initially clean amorphous InGaZnO4 with 6.0 O atoms per nm² replaced by S (1.16 nm² cell) was studied in r2SCAN+rVV10 (remark: a rebuilt layer, which a real surface needn't reach; from a provisional projection; one patch of a glass that a learned potential made), where its mean S-In ICOHP (added S bonded to 1 Ga and 2 In) equals -3.38 eV, its mean S-In bond order ICOBI (added S bonded to 1 Ga and 2 In) equals 0.54, its mean S-Ga ICOHP (added S bonded to 1 Ga and 2 In) equals -5.78 eV and its mean S-Ga bond order ICOBI (added S bonded to 1 Ga and 2 In) equals 0.82.